First-principles data

With harmonic transition-state theory on rev-vdW-DF2, we obtain for the N₂H₄ + F → NH₂NH + HF reaction with all species adsorbed on Ru(0001) (remark: this method missed its lab check on barriers; a lower minimum lies just before the saddle) a log10 of the forward rate constant in s⁻¹ (200 °C, per site at unit coverages) of 9.5, a log10 of the forward rate constant in s⁻¹ (300 °C, per site at unit coverages) of 10.2 and a log10 of the forward rate constant in s⁻¹ (400 °C, per site at unit coverages) of 10.6.

Calculations on the Langmuir–Hinshelwood reaction between Mo(NH)F₆* and H* giving Mo(NH)F₅* and HF* on Mo/N-terminated beta-Mo₂N(001) with harmonic transition-state theory on rev-vdW-DF2 (remark: this method missed its lab check on barriers; only an estimate, as no saddle converged) yield a log10 of the forward rate constant in s⁻¹ (200 °C, per site at unit coverages) of 0.2, a log10 of the forward rate constant in s⁻¹ (300 °C, per site at unit coverages) of 2.6, a log10 of the forward rate constant in s⁻¹ (400 °C, per site at unit coverages) of 4.3 and a log10 of the backward rate constant in s⁻¹ (300 °C, per site at unit coverages) of 2.7.

With harmonic transition-state theory on r2SCAN+rVV10//rev-vdW-DF2, we obtain for the reaction Al(N(CH3)2)(CH3)* → Al(N(CH3)2)* + CH3* on Mo(110) (remark: the same calculation in rev-vdW-DF2 missed its lab check on barriers) a log10 of the forward rate constant in s⁻¹ (200 °C) of 5.5, a log10 of the forward rate constant in s⁻¹ (300 °C) of 6.5, a log10 of the forward rate constant in s⁻¹ (400 °C) of 7.1 and a log10 of the backward rate constant in s⁻¹ (300 °C, per site at unit coverages) of 5.6.

Calculations on the reaction SiCl2(CH3)2* → SiCl(CH3)2* + Cl* on W(110) with harmonic transition-state theory on optB88-vdW//rev-vdW-DF2 (remark: the same calculation in rev-vdW-DF2 missed its lab check on barriers) yield a log10 of the forward rate constant in s⁻¹ (200 °C) of 7.3, a log10 of the forward rate constant in s⁻¹ (300 °C) of 8.1, a log10 of the forward rate constant in s⁻¹ (400 °C) of 8.8, a log10 of the backward rate constant in s⁻¹ (300 °C, per site at unit coverages) of -6.4 and a log10 of the reaction probability per collision from the gas (300 °C) of -2.1.